A Ga atom (neighbours O at 1.79, 1.82, 1.89 and 1.90 Å; nearest metal Ga at 2.89 Å; 4.61 Å from the defect) at an O vacancy with two H 2.3 and 2.4 Å away (charge +1; as H2; the missing O was bonded to 3 Ga; the metals nearest to the vacant site are Ga at 1.7 Å, Ga at 2.6 Å, Ga at 2.8 Å, Ga at 2.9 Å and Ga at 3.4 Å) in amorphous Ga-Zn mixed oxide with a molar Ga-to-Zn ratio of 5:1 was studied in LAK on r²SCAN geometries (remark: not checked against measurements; a learned potential made the glass; the isotropic part lacks core polarization; this form is never the stable one in HSE06), where its ⁶⁹Ga isotropic HFC constant equals 21.9 MHz, its principal value of A(⁶⁹Ga) with the smallest magnitude equals 21.0 MHz, its intermediate-magnitude principal component of the gallium-69 hyperfine interaction equals 21.2 MHz and its principal ⁶⁹Ga HFCC (largest in magnitude) equals 23.5 MHz.

B on As's site in Al4Sb3As (P-43m) (an ordered alloy) was studied in r²SCAN+rVV10, where its nearest-neighbour distance d$_{NN}$ of B (neighbour: Al), charge 0 equals 2.10 Å and its B displacement from the ideal lattice site, charge state 0 equals 0.02 Å.

Within r²SCAN+rVV10 on r²SCAN geometries, the recoil ejection of AlF2 from the surface of fluorinated α-Al$_{2}$O$_{3}$(0001) with 5.1 terminal F and 5.1 bridging F per nm² (collective kick of the AlF$_{2}$ unit (shared ligands in) along the surface normal, outward, 2 Al–O and 2 F–Al bonds to the surface, Al at −1.61 Å relative to the highest atom, 1.37 nm² cell, 0 K) (remark: not checked against measurements) is found to have a frozen-fragment dissociation energy for loss of neutral AlF$_{2}$ of 11.26 eV.

Interstitial Rh in Ti2AlC (P63/mmc) was studied in optB86b-vdW on r²SCAN geometries (remark: not checked against measurements), where its dissolution energy of Rh, referenced to bulk Rh equals -0.16 eV.

Within PBEsol on HSE06 geometries, the ($\mathrm{O_{P}}$ + $\mathrm{S_{P}}$) complex in zinc-blende InP (charge +1, spin 1/2, about Cs symmetry, nucleus: In with 1 O at 2.31 Å and 3 P at 2.56 to 2.58 Å, 3.73 Å from the atom with the most spin) (remark: this charge is never the stable one; the isotropic part lacks core polarization) is found to have a ¹¹⁵In isotropic hyperfine constant of 338 MHz and a b(¹¹⁵In) (A∥ = a + 2b) of 19.7 MHz.

gaseous OsBr2 (name: osmium dibromide) was studied in G0W0@ωB97X-D3(BJ)//ωB97X-D3(BJ) (remark: not checked against measurements), where its binding energy of occupied level 7 counted down from the HOMO, degenerate levels counted once equals 12.5 eV, its binding energy of occupied level 8 counted down from the HOMO, degenerate levels counted once equals 13.5 eV, its binding energy of occupied level 9 counted down from the HOMO, degenerate levels counted once equals 13.9 eV, its binding energy of occupied level 10 counted down from the HOMO, degenerate levels counted once equals 14.5 eV, its binding energy of occupied level 11 counted down from the HOMO, degenerate levels counted once equals 24.1 eV and its binding energy of occupied level 12 counted down from the HOMO, degenerate levels counted once equals 24.6 eV.

a cluster of 3 Ti atoms on W(110) precovered with 0.5 ML of O at threefold sites in a (2×1) pattern (energetically lowest form found, including reactive binding to the surface) was studied in RPBE (remark: the same calculation in r2SCAN+rVV10 missed its lab check; may include a change of the surface itself; it reacts with the surface, and a lower structure may well be missing), where its energy gain per atom on clustering of isolated adatoms (positive if clustering is favorable) equals 0.97 eV, its excess energy per atom relative to the bulk metal equals -1.19 eV and its E$_{b}$ = (E$_{slab}$ + n E$_{atom}$ − E$_{cluster}$/slab)/n equals 6.00 eV.

Within DFT (r2SCAN), a Zn atom (with a share of the trapped electrons; neighbours O at 1.98, 2.05 and 2.12 Å; nearest metal Zn at 2.37 Å; 2.39 Å from the defect) at interstitial H (charge -1; as a hydroxyl; nearest metals Zn at 2.4 Å, Zn at 2.5 Å, Zn at 2.7 Å, Zn at 2.8 Å and Zn at 2.8 Å) in amorphous In-Zn mixed oxide with a molar In-to-Zn ratio of 1:5 (remark: such values missed their lab check; a learned potential made the glass; it may ionize in a larger cell; metals trap two of the electrons, and in HSE06 such forms are almost never as stable as charge +1) is found to have a C_Q (e²qQ/h) of ⁶⁷Zn of 23.7 MHz and an EFG asymmetry parameter η of 0.37.

AlMeCl2 adsorbed on Si(111), with one H on each top Si atom (molecular adsorption, coverage 0.87 nm⁻²) was studied in HSE06-D3//r²SCAN+rVV10 (remark: not checked against measurements; counts from the monomer, though the vapour can be largely dimers), where its E$_{ads}$ (negative for stable adsorption) equals -0.70 eV.

Within hybrid DFT (HSE06), the ($\mathrm{Sc_{Ga}}$ + $\mathrm{Va_{Ga}}$) complex in wurtzite GaN (minimum-energy configuration at every charge state) (remark: the spin is unsure; not checked against measurements) is found to have a CTL (0/-1) referenced to the valence band edge, cell volume changed hydrostatically by -1.5% of 1.324 eV, a CTL (0/-1) referenced to the valence band edge, cell volume changed hydrostatically by +1.5% of 1.346 eV, a (0/-1) charge transition level above the VBM at -2% biaxial strain in the (001) plane of 1.251 eV, a (0/-1) charge transition level above the VBM at +2% biaxial strain in the (001) plane of 1.232 eV, a defect level E(0/-1) − E$_{v}$ in the most stable orientation, uniaxially stressed along [100] to -1% strain of 1.286 eV and a defect level E(0/-1) − E$_{v}$ in the most stable orientation, uniaxially stressed along [100] to +1% strain of 1.307 eV.

Within r²SCAN+rVV10, F$_{2}$ on hydroxylated β-Ga$_{2}$O$_{3}$(010) (5.8 terminal and 5.8 bridging OH per nm²) (molecular adsorption, coverage 0.73 nm⁻²) (remark: partly dissociated, with a bond stretched by over 18%; at best metastable, as a reacted form is lower in r2SCAN+rVV10) is found to have a min. d(F–O), adsorbate F to surface O of 1.87 Å, a closest H···F hydrogen-bonding contact, surface O-H as donor of 1.70 Å and a maximum change in F–F bond length upon adsorption of 0.257 Å.

the dissociation of adsorbed Rh(CH$_{2}$CHCH$_{2}$)(CO)$_{2}$ into adsorbed Rh(CO)$_{2}$ and CH$_{2}$CHCH$_{2}$ on the Al/Rh-terminated RhAl(110) surface bearing 4.0 C$_{2}$H$_{5}$ per nm² (1.01 nm² surface supercell) was studied in harmonic transition-state theory on RPBE//rev-vdW-DF2 (remark: the layer rearranges into a higher form than its reference, and a lower one may exist; DFT didn't follow the whole path; may be too fast, as any rise to the separated fragments isn't counted; the reactant is unbound in this method, so this means little), where its log10(k$_{f}$/s⁻¹) at 200 °C equals -2.5, its log10(k$_{f}$/s⁻¹) at 300 °C equals 0.3 and its log10(k$_{f}$/s⁻¹) at 400 °C equals 2.2.

Li on Zn's site next to W on In's site in InGaZnO4 (P2/m) (Ga and Zn ordered in rows, charge +1, spin 1/2, on the In site with 6 O at a mean 2.19 Å, about C1 symmetry, nucleus: Ga with 5 O at 1.84 to 2.11 Å, 3.6 Å from the atom with the most spin) was studied in r²SCAN on HSE06 geometries (remark: sensitive to the k-mesh; the isotropic part lacks core polarization; in a test radical the isotropic part was over 25% off the all-electron value), where its A$_{iso}$(⁶⁹Ga) equals 31.4 MHz and its axial hyperfine coupling constant b of ⁶⁹Ga (with A∥ = a + 2b) equals 1.50 MHz.

Within ωB97M-V/SMD//B3LYP-D4, aqueous acid attack by H3O⁺ on cluster-modeled Nb2O5 (NbO(OH)2-ONbO(OH)2) with hydrolytic Nb-O bond rupture (hydrolysis in 1 M etchant with 3 extra explicit solvent waters) (remark: this method missed its lab check; includes the metal's uptake of water; the metal may hold too few waters; forms with a further bridge, which can be much lower, were left out) is found to have a G$_{rel}$ of the reactant complex (RC) at 25 °C, with the infinitely separated reactants set to zero of -29.5 kJ/mol, an activation free energy ΔG‡ for breaking the Nb-O bond at 25 °C (referenced to infinitely separated reactants) of 0.4 kJ/mol and a ΔG of the product complex vs. separated reactants (25 °C) of -5.3 kJ/mol.

Within r²SCAN+rVV10, the etch step (*N)2Si(OH)2 + H2O(g) → (*N)Si(OH)3 + *NH (H2O breaking the Si-N back bond, with a neighbouring group of the surface as the proton's relay; once the site has reacted with 1 H2O) on Si$_{3}$N$_{4}$ (amorphous, surface NH$_{2}$: 4.3 nm⁻², surface NH: 4.3 nm⁻²) (at the Si atom initially bonded to two O (1.65, 1.66 Å) and two N (1.74, 1.74 Å), 1.74 Å bond cleaved, 1.16 nm² surface cell) (remark: its edge-sharing tetrahedra may be unusually reactive; one patch of a glass that a learned potential made; one site of one small amorphous model; the surface is metastable, as it has a lower form) is found to have a theoretical band gap of the thin slab with adsorbed products, including surface states of 3.81 eV.

Hf$_{0.5}$Zr$_{0.5}$O$_{2}$ (polar orthorhombic Pca2₁) doped with Er on 6.25% of the cation sublattice and charge-balanced by vacancies on 1.56% of O sites (ε = 0% (biaxial), (111) film, Hf$_{15}$Zr$_{15}$Er$_{2}$O$_{63}$ SQS supercell, uniform P reversal, spacer and polar layers trading places) was studied in DFT (r2SCAN) (remark: the same calculation in r2SCAN+rVV10 missed its lab check; real films switch at far lower fields), where its intrinsic coercive field for forward switching, from the steepest slope of the energy path equals 10.6 MV/cm and its intrinsic coercive field from the maximum slope of the switching path, backward equals 8.7 MV/cm.